r2SCAN meta-GGA run on wurtzite AlN:Sc with 25% cation substitution and Sc columns running along the c axis, Al36Sc12N48 cell at its equilibrium lattice parameters finished: lattice constant a = 3.223 Å, lattice constant c = 5.011 Å
r2SCAN+rVV10 run on Ruddlesden-Popper phase Sr5Ti4O13, (001) film at +2% biaxial strain, space group Cmc21, the ideal Ruddlesden-Popper cell's axes a ≤ b (remark: not checked against measurements) finished: lattice constant a = 3.971 Å, lattice constant b = 3.971 Å, lattice constant c = 35.405 Å, volume per formula unit = 279.09 Å³, mean bond angle at the anions that join octahedra = 172.9 degrees